{"formula": "NbP2O7", "sg": "P21", "case": "at 300 K", "xc": "DFT-r2SCAN", "50% quantile of the κL-weighted phonon frequency distribution [cm⁻¹]": 59, "90% quantile of the κL-weighted phonon frequency distribution [cm⁻¹]": 202}